{"formula": "Au3 Zn2", "sg": "Immm", "case": "using the Au3Cu2 cell parameters", "xc": "HSE12", "density of states N(E) averaged over approximately EF ± 0.2 eV [states/eV per atom]": 0.212}
{"formula": "Ta2Mo2CN", "sg": "Imm2", "xc": "HSE06", "density of states N(E) averaged over approximately EF ± 0.2 eV [states/eV per atom]": 0.365}
{"formula": "P1 Ru2 Si1 Y1", "sg": "I4mm", "case": "using the YFe2SiP cell parameters", "xc": "LDA", "density of states N(E) averaged over approximately EF ± 0.2 eV [states/eV per atom]": 0.412}
{"formula": "Cu3 Si2 Sr1", "sg": "P6/mmm", "xc": "WC", "density of states N(E) averaged over approximately EF ± 0.2 eV [states/eV per atom]": 0.379}
{"formula": "Sb1 Se1 Y2", "sg": "R-3m", "xc": "HSE06", "density of states N(E) averaged over approximately EF ± 0.2 eV [states/eV per atom]": 0.330, "average vF [10⁵ m/s]": 7.327}
{"formula": "Sc2HfAlC", "sg": "P4/mmm", "xc": "PBEsol", "density of states N(E) averaged over approximately EF ± 0.2 eV [states/eV per atom]": 0.383, "Voigt–Reuss–Hill shear modulus [GPa]": 97.79, "modulus of elasticity (Hill average) [GPa]": 232.0, "second-order elastic constant C11 [GPa]": 263.0, "second-order elastic constant C12 [GPa]": 39.98, "second-order elastic constant C13 [GPa]": 47.32}
{"formula": "TiTa2Al2", "sg": "P4/mbm", "xc": "r2SCAN", "density of states N(E) averaged over approximately EF ± 0.2 eV [states/eV per atom]": 0.582}
{"formula": "SrCaLa2Pt", "sg": "P4/mmm", "xc": "vdW-DF-cx", "density of states N(E) averaged over approximately EF ± 0.2 eV [states/eV per atom]": 1.073}
{"formula": "Pd3 Pt1", "sg": "I4/mmm", "xc": "HISS", "density of states N(E) averaged over approximately EF ± 0.2 eV [states/eV per atom]": 1.225, "average vF [10⁵ m/s]": 3.657}
{"formula": "Al1 Mo1 Nb1", "sg": "Imma", "xc": "HSE06", "density of states N(E) averaged over approximately EF ± 0.2 eV [states/eV per atom]": 0.530}
{"formula": "N4 Ta1 Ti2 W1", "sg": "I4/mmm", "xc": "HSE06", "density of states N(E) averaged over approximately EF ± 0.2 eV [states/eV per atom]": 0.366}
{"formula": "As1 Co1 Pd1", "sg": "F-43m", "xc": "r2SCAN+rVV10", "remark": "doubtful: a missing or small moment may come from starting with too little spin, or none", "density of states N(E) averaged over approximately EF ± 0.2 eV [states/eV per atom]": 0.778, "average vF [10⁵ m/s]": 3.123}
{"formula": "Cu2 Mg3 Sn1", "sg": "P4/mmm", "xc": "r2SCAN+SOC", "density of states N(E) averaged over approximately EF ± 0.2 eV [states/eV per atom]": 0.296}
{"formula": "Cu2 Si1", "sg": "Fm-3m", "xc": "HSE06", "density of states N(E) averaged over approximately EF ± 0.2 eV [states/eV per atom]": 0.309, "average vF [10⁵ m/s]": 12.67, "Voigt–Reuss–Hill shear modulus [GPa]": 33.26, "modulus of elasticity (Hill average) [GPa]": 90.82, "second-order elastic constant C11 [GPa]": 144.1, "second-order elastic constant C12 [GPa]": 96.30}
{"formula": "Mg1 N1 Y3", "sg": "Pm-3m", "case": "(001)-plane biaxial strain: -1.5%", "xc": "r2SCAN", "remark": "doubtful: the average over energy may be far from the value at the Fermi level itself, and can even change the other way", "density of states N(E) averaged over approximately EF ± 0.2 eV [states/eV per atom]": 0.951}
{"formula": "SnAs", "sg": "P63/mmc", "xc": "r2SCAN", "density of states N(E) averaged over approximately EF ± 0.2 eV [states/eV per atom]": 0.199, "average vF [10⁵ m/s]": 6.865}
{"formula": "Cu1 Rh1 Ti1", "sg": "C2/c", "case": "(010)-plane biaxial strain: +4.5%", "xc": "AM05", "density of states N(E) averaged over approximately EF ± 0.2 eV [states/eV per atom]": 0.566}
{"formula": "MgZr3N", "sg": "Pm-3m", "case": "on the lattice of MgTi3N", "xc": "PBEsol", "density of states N(E) averaged over approximately EF ± 0.2 eV [states/eV per atom]": 0.357, "direction-averaged Drude plasma frequency [eV]": 4.516, "⟨ρλ⟩ (orientational average) [10⁻¹⁶ Ω m²]": 13.74}
{"formula": "Se2 Sn3 Te4", "sg": "P-3m1", "case": "using the Zr3Se2Te4 cell parameters", "xc": "rVV10", "density of states N(E) averaged over approximately EF ± 0.2 eV [states/eV per atom]": 0.533}
{"formula": "Sr2Li2SiGe", "sg": "P4mm", "xc": "optPBE-vdW", "density of states N(E) averaged over approximately EF ± 0.2 eV [states/eV per atom]": 0.659}
{"formula": "In3BPSb3", "sg": "R3m", "xc": "SG4", "density of states N(E) averaged over approximately EF ± 0.2 eV [states/eV per atom]": 0.121}
{"formula": "Ir3 Zn1", "sg": "P4/mmm", "xc": "SCAN+rVV10", "density of states N(E) averaged over approximately EF ± 0.2 eV [states/eV per atom]": 0.587, "average vF [10⁵ m/s]": 5.758}
{"formula": "ZnBiTe", "sg": "Pmn21", "case": "on the lattice of NiBiTe", "xc": "HSE06", "remark": "doubtful", "density of states N(E) averaged over approximately EF ± 0.2 eV [states/eV per atom]": 0.335}
{"formula": "In1 N2 Si1 Zr4", "sg": "P-6m2", "xc": "r2SCAN", "density of states N(E) averaged over approximately EF ± 0.2 eV [states/eV per atom]": 0.380}
{"formula": "Ag3 Cu1 In2", "sg": "Pm", "xc": "r2SCAN", "density of states N(E) averaged over approximately EF ± 0.2 eV [states/eV per atom]": 0.256}
{"formula": "AlB2-type NbB2", "sg": "P6/mmm", "case": "+1.2% shear strain between [11-20] and [0001]", "xc": "HSE06", "density of states N(E) averaged over approximately EF ± 0.2 eV [states/eV per atom]": 0.282, "average vF [10⁵ m/s]": 9.848, "strain energy [meV/atom]": 0.878, "shear stress [GPa]": 2.754}
{"formula": "Ce3 Fe1 N1", "sg": "Pm-3m", "xc": "PBEsol+SOC", "remark": "not the ground state", "density of states N(E) averaged over approximately EF ± 0.2 eV [states/eV per atom]": 2.652, "highest spin moment of any atom [μB]": 2.677, "largest absolute orbital contribution to an atom's magnetic moment [μB]": 0.187}
{"formula": "Y2AuCu", "sg": "P4/mmm", "xc": "HSE06", "density of states N(E) averaged over approximately EF ± 0.2 eV [states/eV per atom]": 0.511, "average vF [10⁵ m/s]": 5.934, "Voigt–Reuss–Hill shear modulus [GPa]": 36.03, "modulus of elasticity (Hill average) [GPa]": 93.85, "second-order elastic constant C11 [GPa]": 126.5, "second-order elastic constant C12 [GPa]": 54.81}
{"formula": "Ge1 Mo1 Pd1", "sg": "P-62m", "case": "using the TiPdGe cell parameters", "xc": "HSE06", "density of states N(E) averaged over approximately EF ± 0.2 eV [states/eV per atom]": 0.603}
{"formula": "C1 Hf3 Si1", "sg": "Pm-3m", "xc": "LDA", "density of states N(E) averaged over approximately EF ± 0.2 eV [states/eV per atom]": 0.689}
{"formula": "Au2 Ge1 Te4 Zn1", "sg": "I-42m", "xc": "HSE06", "density of states N(E) averaged over approximately EF ± 0.2 eV [states/eV per atom]": 0.025}
{"formula": "YAg2In4", "sg": "P4/mmm", "case": "on the lattice of ScAg2In4", "xc": "WC", "density of states N(E) averaged over approximately EF ± 0.2 eV [states/eV per atom]": 0.383}